HSE06 run on K4Cu3O6 (potassium copper oxide) (#12) finished: sizes of the largest moments within atomic spheres (Cu) = 0.42 μB
r2SCAN run on pyrite-type silicon diarsenide finished: unscreened plasma energy of free electrons = 3.06 eV, sunlight absorbed by an opaque piece = 51 %, daylight through a 10 nm film = 19 %, mean interband ε2 from 800 to 2500 nm = 13
r2SCAN+rVV10 shifted to the HSE06 gap run on AgCdCl3 (C2/m) finished: refractive index at long wavelengths = 1.90, electronic permittivity = 3.61, refractive index at 589 nm = 1.94, birefringence at long wavelengths = 0.058, birefringence at 589 nm = 0.062, Abbe number = 30
r2SCAN+rVV10 run on Nd(NH2SO3)3·2H2O (#2) finished: formation energy = -1.26 eV/atom
r2SCAN run on Y8P3NS3 (#166) finished: unscreened plasma energy of free electrons = 3.07 eV, least unscreened plasma energy over polarisations = 2.98 eV, lowest plasmon = 16.53 eV, sunlight absorbed by an opaque piece = 56 %, daylight through a 10 nm film = 70 %, width of hyperbolic range = 0.00 eV
r2SCAN run on PaSc3Tc3 (R3m) finished: reflectance (450 nm) = 56 %, reflectance (550 nm) = 55 %, reflectance (633 nm) = 56 %, reflectance (650 nm) = 56 %
r2SCAN+U run on Ca2MgFeC4O12 (#2) finished: field gradient Vzz (Mg) = -0.189 ×10²¹ V/m², field gradient's asymmetry (Mg) = 0.12, quadrupole coupling size (Mg) = 0.908 MHz, highest NQR line (Mg) = 0.272 MHz, field gradient Vzz (Fe) = 20.1 ×10²¹ V/m², field gradient's asymmetry (Fe) = 0.06
r2SCAN run on Co3Te4 (C2/m) finished: resistivity times mean free path along worst axis = 78.7 ×10⁻¹⁶ Ω m²
r2SCAN run on Rb3Sr2BiO6 (rubidium strontium bismuth oxide) (#12) finished: electrons per atom (filled shells, O 2p) = 5.2, band centre from the valence band top (filled shells, O 2p) = -0.90 eV
r2SCAN run on ScPd9Sb2 (P4/mmm) finished: states at the Fermi level = 0.37 per eV per atom
r2SCAN run on TaW4Mo4 (I4/mmm) finished: elastic constant (C11) = 506 GPa, elastic constant (C12) = 177 GPa, elastic constant (C13) = 177 GPa, elastic constant (C33) = 504 GPa, elastic constant (C44) = 120 GPa, elastic constant (C66) = 121 GPa
r2SCAN run on intermetallic Nb6RuPd (#200) (remark: metallic, and in good metals electrons carry most of the heat) finished: bulk over shear modulus = 2.43, longitudinal sound speed = 5.91 km/s, transverse sound speed = 3.05 km/s, mean sound speed = 3.41 km/s, Debye temperature = 394 K, minimum lattice thermal conductivity = 1.0 W/(m K)
r2SCAN run on OsOF3 (#19) finished: cohesive energy with spin-orbit coupling = 4.41 eV/atom
r2SCAN run on Ra2OsH6 (radium osmium hydride) (#225) finished: electrons per atom (filled shells, Os 5d) = 7.6, band centre from the valence band top (filled shells, Os 5d) = -1.21 eV, electrons per atom (filled shells, H 1s) = 1.4, band centre from the valence band top (filled shells, H 1s) = -3.42 eV
r2SCAN+SOC run on SrAl2As2 (P63/mmc) finished: valence spin splitting = 0.00 meV, valence spin splitting coefficient α = 0.00 eV Å, conduction spin splitting = 0.00 meV, conduction spin splitting coefficient α = 0.00 eV Å
r2SCAN+rVV10 run on PtLiH2F8 (#2) finished: sizes of spin moments (with spin-orbit coupling, Pt) = 0.28 μB, net spin moment (with spin-orbit coupling) = 0.75 μB per formula unit